{"compound": "HfZrTa2Sn2", "space_group": "Fmm2", "method": "optPBE-vdW", "average DOS within approximately ±0.4 eV of the Fermi level [states/eV per atom]": 0.602}
{"compound": "inverse Heusler CoFe₂Si", "method": "HSE06", "average DOS within approximately ±0.2 eV of the Fermi level [states/eV per atom]": 0.538, "degree of spin polarisation around E_F [%]": -50.64, "maximum local spin moment [μ_B]": 3.015}